First-principles data

Crystal	System	Functional	Remark	Result
a free-standing (010) film of 6 cation layers cut from polar orthorhombic (Pca21) Hf0.5Zr0.5O2	polar axis c, Hf and Zr in alternate planes, in-plane lattice relaxed, with areas as cut, bare	one-shot HSE06 on r2SCAN+rVV10 orbitals and geometries	this method missed its lab check; the k-mesh can miss a band edge	ionization energy from the bulk VBM averaged over both surfaces 8.57 eV
free-standing (010) slab of polar orthorhombic (Pca21) HfO2 with 6 cation layers	polar axis: c, adsorbates: none	HSE06 on r2SCAN+rVV10 geometries	this method missed its lab check; the k-mesh can miss a band edge	ionization energy from the bulk VBM averaged over both surfaces 8.61 eV
free-standing (111) slab of polar orthorhombic (Pca21) ZrO2 with 4 cation layers	polar axis: c, adsorbates: none	r2SCAN+rVV10	not checked against measurements; the k-mesh can miss a band edge	ionization energy at the positive polar face 6.11 eV; ionization energy of the negative polar surface 7.17 eV; electron affinity of the positive polar surface 2.85 eV; electron affinity of the negative polar surface 3.91 eV; calculated band gap (counting any surface states) 3.26 eV